We ran r2SCAN+rVV10 on orthorhombic Ca2MgBiSb (Cmc21, #36) and found that its polar double-well depth (upper bound) is 40.4 meV atom⁻¹ and its total-energy difference E(nonpolar reference) − E(polar) is 40.4 meV atom⁻¹.
When Pb5Ti5O14 (P1) is calculated with r2SCAN+U, the polar double-well depth (upper bound) is 19.3 meV atom⁻¹ and the total-energy difference E(nonpolar reference) − E(polar) is 19.3 meV atom⁻¹.
When orthorhombic Ca2MgSb2 (Cmc21, #36) is calculated with r2SCAN+rVV10, the polar double-well depth (upper bound) is 40.1 meV atom⁻¹ and the total-energy difference E(nonpolar reference) − E(polar) is 40.1 meV atom⁻¹.
When SiSe (Cmc21) is calculated with r2SCAN+rVV10, the polar double-well depth (upper bound) is 1.4 meV atom⁻¹ and the total-energy difference E(nonpolar reference) − E(polar) is 1.4 meV atom⁻¹.